Formula & Functional & Result \\
\hline
S-doped Cu Σ17(530) grain boundary (tight substitutional site) & r2SCAN (VASP, on a learned potential's structure, coarse mesh) & segregation energy per defect -1.24 eV; boundary energy 0.42 J/m² \\
Σ5(310) GB in Cu with interstitial C at site 1 & r2SCAN (VASP, on a learned potential's structure, cutoff ev: 450, mesh ang: 64) & segregation energy per defect -0.68 eV; boundary energy 0.43 J/m² \\
Σ3(112) boundary in tungsten, modeled in a 3-fold cell, with H occupying interstitial void 1 and Si substituting for W at the roomy site & r²SCAN & segregation energy per defect -0.31 eV; boundary energy 0.57 J/m²; excess volume 0.493 Å; specific resistance 1.275 fΩ m² \\
Cl-doped W Σ9(114) GB (configuration 2, dopant in place of the host atom with large free volume) & r2SCAN (VASP, on a learned potential's structure, cutoff ev: 450, mesh ang: 32, semicore: True) & segregation energy per defect -2.33 eV \\